Calculated properties

Task: estimate the DFT (r2SCAN) result for an In atom (bonded to 6 O; 2.80 Å from the defect) at interstitial H (charge +1; as a hydroxyl; nearest metals Zn at 2.3 Å, Zn at 2.3 Å, Zn at 2.6 Å, Zn at 2.6 Å and In at 2.8 Å) in amorphous form of InGaZnO₄ (remark: such values missed their lab check, which had only other elements; a learned potential made the glass).
Answer: quadrupole coupling constant C_Q of ¹¹⁵In -143 MHz and quadrupolar asymmetry 0.70

Task: estimate the transition-state theory on optB88-vdW//r2SCAN+rVV10 result for the reaction [C2H3O2]* + MoOF4 → F* + [C2H3O2]MoOF3 at a full inhibitor layer of acetic acid (bound by AcOH + OH* → C2H3O2* + H2O; 3.4 per nm²) on amorphous SiO₂ with 4.1 OH/nm² (1.45 nm² cell, gas at 10 Pa) (remark: not checked against measurements; from a constrained structure, not a true saddle; one patch of a glass that a learned potential made; the slab has a lower form; with estimated vibrations).
Answer: Arrhenius activation energy of the reaction from the adsorbed state at 400 °C 0.68 eV, log10 of the first-order rate constant for reaction of the adsorbed species, in s⁻¹, at 400 °C 8.2, log10 k_r (reverse reaction, k_r in s⁻¹) at 400 °C 7.0 and log10 γ (γ = reaction probability per collision) at 400 °C -1.7

Q: What does transition-state theory on rev-vdW-DF2//r2SCAN+rVV10 give for RuO4 adsorbed on a full inhibitor layer of aniline (bound by aniline → C6H6N* + ½ H2; 1.9 per nm²), less one molecule per cell, on bare Ru(0001) (1.57 nm² cell, gas at 10 Pa) (remark: not checked against measurements; with estimated vibrations)?
A: The lg θ_eq for molecular adsorption at 250 °C, with no reactions considered is 0.0.